Ru(CO)4_ad → Ru(CO)3_ad + CO_ad on H-precovered RuAl(100) (Al-term., 13.0 H_ad/nm²), lateral cell area: 1.07 nm² by harmonic transition-state theory on r2SCAN+rVV10//rev-vdW-DF2 (remark: the same calculation in rev-vdW-DF2 missed its lab check on clean surfaces' barriers; the layer rearranges into a higher form than its reference, and a lower one may exist; it may split as it lands; the saddle has no imaginary mode on a rigid slab; may be too fast, as any rise to the separated fragments isn't counted) => log10 of the forward rate constant in s⁻¹ (200 °C) 11.6, log10 of the forward rate constant in s⁻¹ (300 °C) 11.8, log10 of the forward rate constant in s⁻¹ (400 °C) 11.9
reaction Ru(Me-amd)2(CO)2* → Ru(Me-amd)2(CO)* + CO* on Ru(0001) precovered with 23.9 B per nm², 1.59 nm² cell, Me-amd: N,N'-dimethylacetamidinate by harmonic transition-state theory on r2SCAN+rVV10//rev-vdW-DF2 (remark: the same calculation in rev-vdW-DF2 missed its lab check on clean surfaces' barriers; the surface itself rearranges; the barrier may be too high, as the path starts above the reactants' lowest state; the search may have missed a lower arrangement of the layer; may be too fast, as any rise to the separated fragments isn't counted) => log10 of the forward rate constant in s⁻¹ (200 °C) -21.2, log10 of the forward rate constant in s⁻¹ (300 °C) -15.4, log10 of the forward rate constant in s⁻¹ (400 °C) -11.3
reaction RhCl3* → RhCl2* + Cl* on Si-terminated MnP-type RhSi(011) (axes b < a < c) precovered with 20.2 Rh per nm², lateral cell area: 1.58 nm² by harmonic transition-state theory on r2SCAN+rVV10//rev-vdW-DF2 (remark: the same calculation in rev-vdW-DF2 missed its lab check on clean surfaces' barriers; an adsorbed state may be short-lived; it may split as it lands; the saddle is mainly another motion than the bond's breaking; may be too fast, as any rise to the separated fragments isn't counted) => log10 of the forward rate constant in s⁻¹ (200 °C) 10.3, log10 of the forward rate constant in s⁻¹ (300 °C) 10.7, log10 of the forward rate constant in s⁻¹ (400 °C) 11.0
Al(dmap)I2* → AlI2* + dmap* on the Al-terminated NiAl(100) surface, dmap: 1-dimethylamino-2-propoxide by harmonic transition-state theory on r2SCAN+rVV10//rev-vdW-DF2 (remark: the same calculation in rev-vdW-DF2 missed its lab check on barriers; close to its periodic image, so may depend on the cell's size) => log10 of the forward rate constant in s⁻¹ (200 °C) 4.8, log10 of the forward rate constant in s⁻¹ (300 °C) 6.3, log10 of the forward rate constant in s⁻¹ (400 °C) 7.3, log10 of the reaction probability per collision from the gas (300 °C) 0.0
reaction Hf(CH3O)(MeCp)2(NH)* → Hf(MeCp)2(NH)* + CH3O* on Hf/N-terminated HfN(100) by harmonic transition-state theory on RPBE//rev-vdW-DF2 (remark: the barrier may be too low, as DFT didn't follow the whole path) => log10 of the forward rate constant in s⁻¹ (200 °C) 8.7, log10 of the forward rate constant in s⁻¹ (300 °C) 9.4, log10 of the forward rate constant in s⁻¹ (400 °C) 9.9
the reaction CH3CCHCCH* → CH3CCHC* + CH* on Al-terminated Ni2Al3(10-11) by harmonic transition-state theory on r2SCAN+rVV10//rev-vdW-DF2 (remark: the same calculation in rev-vdW-DF2 missed its lab check on barriers) => log10 of the forward rate constant in s⁻¹ (200 °C) -1.2, log10 of the forward rate constant in s⁻¹ (300 °C) 1.4, log10 of the forward rate constant in s⁻¹ (400 °C) 3.2, log10 of the backward rate constant in s⁻¹ (300 °C, per site at unit coverages) -10.0
reaction Rh(cod)(Cp)* + H* → Rh(cod)* + CpH* on Rh(211), cod: 1,5-cyclooctadiene by harmonic transition-state theory on optB88-vdW//rev-vdW-DF2 (remark: the same calculation in rev-vdW-DF2 missed its lab check on barriers; an adsorbate's ring lies on the surface, and has nearly left its metal; the saddle is only one stage's, and another may be higher; a lower path, on which other bonds change too, may exist; DFT didn't follow the whole path) => log10 of the forward rate constant in s⁻¹ (200 °C, per site at unit coverages) 3.4, log10 of the forward rate constant in s⁻¹ (300 °C, per site at unit coverages) 5.1, log10 of the forward rate constant in s⁻¹ (400 °C, per site at unit coverages) 6.3
loss of one H atom from adsorbed CH3OH to the Ir(111) surface, leaving CH2OH* and H*, at a CO precoverage of 7.8 per nm², lateral cell area: 1.03 nm² by harmonic transition-state theory on RPBE//rev-vdW-DF2 (remark: the layer rearranges into a higher form than its reference, and a lower one may exist; the reactant is unbound in this method, so this means little) => log10 of the forward rate constant in s⁻¹ (200 °C) 1.0, log10 of the forward rate constant in s⁻¹ (300 °C) 3.0, log10 of the forward rate constant in s⁻¹ (400 °C) 4.4
*NiCl2 → *NiCl + *Cl over Ni(111) by harmonic transition-state theory on RPBE//rev-vdW-DF2 => log10 of the forward rate constant in s⁻¹ (200 °C) 9.4, log10 of the forward rate constant in s⁻¹ (300 °C) 10.0, log10 of the forward rate constant in s⁻¹ (400 °C) 10.4, log10 of the backward rate constant in s⁻¹ (300 °C, per site at unit coverages) 11.2, log10 of the reaction probability per collision from the gas (300 °C) 0.0
Al(C2H5)3_ad → Al(C2H5)2_ad + C2H5_ad on I-precovered Al3Ta(110) (Al-term., 5.0 I_ad/nm²), lateral cell area: 1.4 nm² by harmonic transition-state theory on r2SCAN+rVV10//rev-vdW-DF2 (remark: the same calculation in rev-vdW-DF2 missed its lab check on clean surfaces' barriers; an adsorbed state may be short-lived; the saddle has no imaginary mode on a rigid slab; may be too fast, as any rise to the separated fragments isn't counted) => log10 of the forward rate constant in s⁻¹ (200 °C) 10.0, log10 of the forward rate constant in s⁻¹ (300 °C) 10.2, log10 of the forward rate constant in s⁻¹ (400 °C) 10.3
reaction MoO2(acac)2* + O* → MoO2(acac)* + CH3C(O)2CHC(CH3)O* on Mo(110) precovered with 4.6 O per nm², 1.75 nm² cell, acac: acetylacetonate by harmonic transition-state theory on rev-vdW-DF2 (remark: this method missed its lab check on clean surfaces' barriers; the barrier may be too high, as the path starts above the reactants' lowest state; the path may rise further; only an estimate, as no saddle converged; may be too fast, as any rise to the separated fragments isn't counted) => log10 of the forward rate constant in s⁻¹ (200 °C, per site at unit coverages) -17.4, log10 of the forward rate constant in s⁻¹ (300 °C, per site at unit coverages) -12.0, log10 of the forward rate constant in s⁻¹ (400 °C, per site at unit coverages) -8.2
AlI3* dissociation into AlI2* and I* on Al-terminated Al3Ti(110) with 8.6 preadsorbed Br atoms per nm², lateral cell area: 1.4 nm² by harmonic transition-state theory on RPBE//rev-vdW-DF2 (remark: the surface itself rearranges; the layer rearranges into a lower form than its reference; an adsorbed state may be short-lived; it may split as it lands; the layer has a lower arrangement that the search missed; counts from the reactant's rearranged layer; the top may be too high, as its layer is in a higher form than the reactant's; may include a further rebuilding of the surface; may be too fast, as any rise to the separated fragments isn't counted) => log10 of the forward rate constant in s⁻¹ (200 °C) -8.8, log10 of the forward rate constant in s⁻¹ (300 °C) -5.1, log10 of the forward rate constant in s⁻¹ (400 °C) -2.6